Calculations on the etch step (*O)3Si(OH) + HF(g) + NH3(g) → (*O)3SiF + H2O(g) + NH3(g) (HF replacing OH, with NH3 as the proton's relay) on OH-terminated a-SiO$_{2}$, 4.1 OH/nm² (1.45 nm² cell, Si site starting with 1.59, 1.61, 1.64 and 1.65 Å bonds to O) with r2SCAN+rVV10 (remark: this method missed its lab check on barriers; one patch of a glass that a learned potential made; one site of one small amorphous model; the saddle covers only part of the step; the surface is metastable, as it has a lower form) yield an activation barrier (from the adsorbed state) of 1.04 eV, a transition-state energy (relative to the separated reactants) of -0.78 eV, a reverse barrier (from the adsorbed products) of 0.86 eV and an overall barrier (largest rise from any state to a later one, desorption included) of 1.48 eV.